RPBE on rescaled r²SCAN geometries gives migration of the boron interstitial in Mo2C (space group Pbcn) (remark: not checked against measurements) a diffusion barrier in the (010) plane without zero-point correction of 2.43 eV and a diffusion barrier in the (010) plane with r2SCAN zero-point correction of 2.42 eV.